Task: estimate the HSE06 hybrid DFT result for La3AlTiS7 in P63.
Answer: calculated direct band gap 1.29 eV

Task: estimate the r²SCAN+rVV10 result for a (010)-oriented surface of BaSi2O5 in Pnma (remark: from the mean of two faces 2.0 eV apart).
Answer: depth of the valence band maximum below the vacuum level in semilocal DFT 6.77 eV and semilocal EA 1.33 eV